First-principles data

Experiment gives unstrained CuInS2 (chalcopyrite, I-42d) a band gap of 1.5 eV. According to DFT-HSE06, CuAu-ordered copper indium sulfide [P-4m2] (+1% uniaxial strain along [110], other dimensions held) has a calculated band gap of 1.21 eV. In the lab, SnS2 (P-3m1) shows a band gap of 2.1 eV (n-type). According to HSE06+D3, SnS2 [P21/c] (-3% biaxial strain in the (100) plane, other dimensions held) has a calculated band gap of 3.02 eV.